Computed values

- ordered Mg0.5Hg0.5Se (space group P-6m2): PET-OMat-S (machine-learned potential) (remark: doubtful: it includes the strain energy of another functional's geometry) E_f -0.60 eV per atom
- Cu2NF (space group P-4m2): DFT-PBE minimum optical phonon frequency ω_min at the Γ point (imaginary modes negative) 80.55 cm^-1
- SnTi2PbO6 (space group P4mm): DFT-PBEsol (remark: doubtful) electron band mass 0.91 mₑ
- YScAl2O6 (space group P21/c): DFT-PBE electron band mass 0.50 mₑ